r²SCAN+U+rVV10 predicts that VWO5 in #85 has a D_calc of 5.80 g cm⁻³.
r²SCAN predicts that Sc2Hf2C3N in #166 has a D_calc of 8.38 g cm⁻³, an E_hull (compound itself excluded from the hull) of 66 meV/atom, a cohesive energy of 7.22 eV per atom and a D(E_F) of 0.29 per eV per atom.
r²SCAN+rVV10 gives MgIrIn in #70 a D_calc of 9.55 g cm⁻³, an E_hull (compound itself excluded from the hull) of 46 meV/atom, a cohesive energy of 4.34 eV per atom and a D(E_F) of 0.37 per eV per atom.
r²SCAN gives Li5MnN2 in #47 a D_calc of 2.19 g cm⁻³, an E_hull (compound itself excluded from the hull) of 64 meV/atom, a cohesive energy of 3.03 eV per atom and a D(E_F) of 0.09 per eV per atom.
r²SCAN gives Ba3NSe in #63 a D_calc of 4.81 g cm⁻³, a cohesive energy of 3.84 eV per atom and a D(E_F) of 0.219 per eV per atom.
r²SCAN gives SrCaNi in #62 a D_calc of 3.60 g cm⁻³, a cohesive energy of 2.75 eV per atom and a D(E_F) of 0.403 per eV per atom.
r²SCAN+rVV10 predicts that CuHgI3 in #20 has a D_calc of 6.23 g cm⁻³, an E_hull (compound itself excluded from the hull) of 7 meV/atom and a cohesive energy of 2.12 eV per atom.
r²SCAN gives TiNb2MoC4 in #11 a D_calc of 7.29 g cm⁻³, an E_hull (compound itself excluded from the hull) of 71 meV/atom, a cohesive energy of 7.27 eV per atom and a D(E_F) of 0.34 per eV per atom.
r²SCAN+rVV10 gives uranyl sulphate (UO2(SO4)) in #12 a D_calc of 5.18 g cm⁻³ and a cohesive energy of 5.61 eV per atom. In experiments on UO2(SO4) (phase not stated), the density is 5.24 g/cm³.
r²SCAN gives ZrRu2B2 in Fddd a D_calc of 7.79 g cm⁻³, a cohesive energy of 6.60 eV per atom and a D(E_F) of 0.394 per eV per atom.
r²SCAN predicts that La8AuTa7O32 in #1 has a D_calc of 7.80 g cm⁻³, an E_hull (compound itself excluded from the hull) of 40 meV/atom and a cohesive energy of 7.04 eV per atom.
r²SCAN gives BaThAlP3 in #62 a D_calc of 4.99 g cm⁻³ and a cohesive energy of 4.93 eV per atom.
r²SCAN gives Sr2Ta2O7 in Cmc21 a D_calc of 7.00 g cm⁻³, an E_hull (compound itself excluded from the hull) of -11 meV/atom and a cohesive energy of 6.91 eV per atom.
r²SCAN gives TaSiAs in #129 a D_calc of 10.10 g cm⁻³, an E_hull (compound itself excluded from the hull) of 207 meV/atom, a cohesive energy of 5.50 eV per atom and a D(E_F) of 0.36 per eV per atom.
r²SCAN+rVV10 predicts that NaCuSnTe2 in #62 has a D_calc of 5.61 g cm⁻³, an E_hull (compound itself excluded from the hull) of 52 meV/atom and a cohesive energy of 3.16 eV per atom.
r²SCAN+rVV10 predicts that LiAl5Sb4Te2 in #5 has a D_calc of 4.19 g cm⁻³ and a cohesive energy of 3.44 eV per atom.
r²SCAN gives PbGaF7 in #4 a D_calc of 6.03 g cm⁻³, an E_hull (compound itself excluded from the hull) of 29 meV/atom and a cohesive energy of 3.72 eV per atom.
r²SCAN gives Sr9Y2Bi2Se9 in #12 (spin-restricted) a D_calc of 5.08 g cm⁻³ and a cohesive energy of 4.44 eV per atom.
r²SCAN gives TaW2ReAs in #129 a D_calc of 16.72 g cm⁻³, a cohesive energy of 6.99 eV per atom and a D(E_F) of 0.499 per eV per atom.
r²SCAN predicts that CuW2O6 in #155 has a D_calc of 8.43 g cm⁻³, an E_hull (compound itself excluded from the hull) of 119 meV/atom, a cohesive energy of 6.03 eV per atom and a D(E_F) of 0.20 per eV per atom.
r²SCAN predicts that RbTlCa6Nb16O32 in #1 has a D_calc of 5.67 g cm⁻³, an E_hull (compound itself excluded from the hull) of 32 meV/atom, a cohesive energy of 6.53 eV per atom and a D(E_F) of 0.08 per eV per atom.
r²SCAN+rVV10 predicts that As2O5 in P41212 has a D_calc of 4.49 g cm⁻³, an E_hull (compound itself excluded from the hull) of -153 meV/atom and a cohesive energy of 4.17 eV per atom. When As2O5 (P212121) is measured, the cohesive energy is 4.0329 eV per atom (0 K). When As2O5 (phase not stated) is measured, the density is 4.32 g/cm³ (amorphous powder).
r²SCAN+rVV10 predicts that Al3SbAs2 in Imm2 has a D_calc of 3.95 g cm⁻³, an E_hull (compound itself excluded from the hull) of 22 meV/atom and a cohesive energy of 3.82 eV per atom.
r²SCAN+rVV10 gives Sr2CaF6 in #164 a D_calc of 4.03 g cm⁻³, an E_hull (compound itself excluded from the hull) of 11 meV/atom and a cohesive energy of 5.54 eV per atom.